The (101) surface plane of InPd2Hf2Sb (I-42d) (outermost layer half a layer of Pd, subsurface HfSb) was studied in r2SCAN, where its γ_surf equals 1.70 J/m2.
The (20-1) surface plane of Zr2Hf2C3 (C2/m) (outermost layer Zr, subsurface C) was studied in r2SCAN, where its γ_surf equals 2.61 J/m2.
Within r2SCAN, the (10-10) surface of MnCo3Ga2 (P-3m1) (ending in MnCo2Ga over Co2Ga2) is found to have a γ_surf of 2.18 J/m2.
Within r2SCAN, the (001) surface plane of C54 titanium disilicide (Fddd) (outermost layer TiSi2, subsurface TiSi2) is found to have a γ_surf of 2.00 J/m2.